DFT results

Sn$_{4}$Si$_{3}$C in P3m1 by HSE06 hybrid DFT → C33 170.6 GPa, C44 36.95 GPa, polycrystalline Poisson's ratio ν (Hill average) 0.252, Vickers hardness (empirical model) 6.461 GPa, longitudinal sound velocity v$_{l}$ (polycrystalline) 5.132 km s⁻¹, transverse sound velocity v$_{t}$ of the polycrystalline aggregate 2.956 km s⁻¹
Mo3Cu in P2/m by DFT (PBEsol) → cell volume per atom 14.5 Å³/atom
La$_{4}$Pd$_{2}$Zn$_{2}$BC in I4/mmm, +2.4% uniaxial deformation along [100] by optB88-vdW → near-Fermi-level density of states (DOS, window half-width ≈ 0.2 eV) 0.686 states/eV per atom
Au in R-3m by r2SCAN meta-GGA (remark: without LO-TO splitting) → highest-frequency Γ mode without LO–TO splitting 117 cm⁻¹
Y$_{4}$AlGaN$_{6}$ in C2/m by rev-vdW-DF2 (remark: doubtful: the cell and its end members may not have kept one structure) → mixing energy relative to Y$_{2}$AlN$_{3}$ and Y$_{2}$GaN$_{3}$ in the Immm structure -7.790 meV atom⁻¹
orthorhombic SrLaNaSSe2 in Cmcm, no. 63 by HISS+SOC → theoretical E$_{gap}$ 2.78 eV
Sr$_{4}$ZnAu in P4/mmm by r²SCAN+rVV10 → cell volume per atom 37.4 Å³/atom
ScAgGa in P-6m2 by HSE06 hybrid DFT → C13 47.41 GPa, C33 121.8 GPa, C44 45.94 GPa, polycrystalline Poisson's ratio ν (Hill average) 0.254, longitudinal sound velocity v$_{l}$ (polycrystalline) 4.913 km s⁻¹, transverse sound velocity v$_{t}$ of the polycrystalline aggregate 2.820 km s⁻¹